Computed values

At the AM05 level, InTaNi2 (P4/mmm) (remark: without LO-TO splitting) shows an ω_max(Γ) of 217 cm⁻¹.
According to PET-OMat-S (machine-learned potential), a sheet of titanium disulphide (remark: without LO-TO splitting) has an ω_max(Γ) of 371 cm⁻¹.
According to MACE-MPA-0 (machine-learned potential), Ba4PBiS (I4mm) (remark: without LO-TO splitting) has an ω_max(Γ) of 259 cm⁻¹.
According to PET-OMat-S (machine-learned potential), LaFe2Ge (P63/mmc) (remark: without LO-TO splitting) has an ω_max(Γ) of 288 cm⁻¹.
At the PET-OMat-S (machine-learned potential) level, TiNi6Ge (P4/mmm) (remark: without LO-TO splitting) shows an ω_max(Γ) of 279 cm⁻¹.
According to SevenNet-0+D3(BJ) (machine-learned potential), C2As4O4Se3 (C2/c) (remark: without LO-TO splitting) has an ω_max(Γ) of 1384 cm⁻¹.
At the PBEsol level, the Sc-W-Mn compound Sc4WMn5 (P4/mmm) (remark: without LO-TO splitting) shows an ω_max(Γ) of 269 cm⁻¹.
At the PBEsol level, the Fe-Ni compound Fe4Ni5 (I4/mmm) (remark: without LO-TO splitting) shows an ω_max(Γ) of 284 cm⁻¹.
According to PET-OMat-S (machine-learned potential), the Fe-Pt-Pd-Ni compound Fe2PtPd3Ni2 (Pmmm) (remark: without LO-TO splitting) has an ω_max(Γ) of 223 cm⁻¹.
At the PET-OMat-S (machine-learned potential) level, Ga4Al2P3As3 (Pm) (remark: without LO-TO splitting) shows an ω_max(Γ) of 418 cm⁻¹.
At the PBEsol level, VNi2Al (P4/mmm) (+2% biaxial strain in the (001) plane) (remark: without LO-TO splitting) shows an ω_max(Γ) of 328 cm⁻¹.
According to PBEsol, AuCu7 (Fm-3m) (remark: without LO-TO splitting) has an ω_max(Γ) of 261 cm⁻¹.
At the SevenNet-0 (machine-learned potential) level, the Ta-Nb-Ru-Co compound TaNbRu4Co2 (Pmm2) (remark: without LO-TO splitting) shows an ω_max(Γ) of 198 cm⁻¹.
According to PBEsol, a sheet of C3NH5I (at the lattice parameters of C3NH5Br) (remark: without LO-TO splitting) has an ω_max(Γ) of 3109 cm⁻¹.
At the MACE-MPA-0 (machine-learned potential) level, ScGe3S6H3 (R3m) (remark: without LO-TO splitting) shows an ω_max(Γ) of 2474 cm⁻¹.
According to MACE-MPA-0 (machine-learned potential), Ti3NbRu3Co (Amm2) (remark: without LO-TO splitting) has an ω_max(Γ) of 317 cm⁻¹.
At the PET-MAD-S 1.6 (machine-learned potential) level, the Sr-Ag-Ga-Sn compound Sr2Ag3GaSn4 (P-4m2) (remark: without LO-TO splitting) shows an ω_max(Γ) of 186 cm⁻¹.
At the PBEsol level, KLuTe2 (potassium lutetium telluride) (P63/mmc) (remark: without LO-TO splitting) shows an ω_max(Γ) of 162 cm⁻¹.
According to BEEF-vdW, sodium hydroselenide (P4/nmm) (remark: doubtful: it relaxed to a cell whose proportions differ from the given one's by over 8%; without LO-TO splitting) has an ω_max(Γ) of 2361 cm⁻¹.
At the r2SCAN level, WCo7 (Fm-3m) (remark: without LO-TO splitting) shows an ω_max(Γ) of 267 cm⁻¹.
At the PET-MAD-S 1.6 (machine-learned potential) level, K4Sn4As2BiSb (I4mm) (remark: without LO-TO splitting) shows an ω_max(Γ) of 152 cm⁻¹.
According to PBEsol, Ca4Rh2Au2CN (I4/mmm) (remark: without LO-TO splitting) has an ω_max(Γ) of 931 cm⁻¹.
At the SevenNet-0 (machine-learned potential) level, PbCdSn2Te4 (lead cadmium tin telluride) (I4/mmm) (remark: without LO-TO splitting) shows an ω_max(Γ) of 97 cm⁻¹.
At the r2SCAN level, the Cd-Nb-Au compound Cd3NbAu4 (P4/mmm) (remark: without LO-TO splitting) shows an ω_max(Γ) of 188 cm⁻¹.